formula	symmetry	system	functional	binding energy (positive if they attract) (N_O(+2) + Sc_Hf(-1) → N_O–Sc_Hf(+1)) [eV]	binding energy (positive if they attract) (N_O(-1) + Sc_Hf(-1) → N_O–Sc_Hf(-2)) [eV]
monoclinic HfO2	P21/c	N on O's site next to Sc on Hf's site	r2SCAN	0.83	-0.37